Formula & Space group & Theory & Computed minimum direct band gap with spin-orbit coupling [eV] \\
\hline
Cs2TlPb2F7 & C2/m & DFT (r2SCAN) & 3.29 \\
Cs$_{6}$Au$_{3}$HBr$_{2}$ & C2/m & r²SCAN+rVV10 & 2.66 \\